First-principles data

Formula, Symmetry, Theory, Remark, Mixing energy relative to BiAsSe2Te and BiAsSe2S in the R-3m structure [meV/atom]
Bi4As4Se8Te3S, Pm, MS0, doubtful: it includes the strain energy of another functional's geometry, 4.246